First-principles data

[LAK] Heusler InNi2Ti, biaxial ε_∥ = -0.75%, (001) plane: average DOS within approximately ±0.2 eV of the Fermi level = 0.808 states/eV per atom, mean carrier speed at the Fermi energy = 2.971 10⁵ m/s